amorphous InGaZnO$_{4}$, O atom (bonded to 2 In and 2 Ga; 3.96 Å from the defect) at interstitial H (charge +1; as a hydroxyl; nearest metals Ga at 2.4 Å, In at 2.5 Å, In at 2.7 Å, In at 2.9 Å and In at 3.0 Å) by LAK on r²SCAN geometries (remark: such values missed their lab check; a learned potential made the glass) => ¹⁷O C_Q 1.96 MHz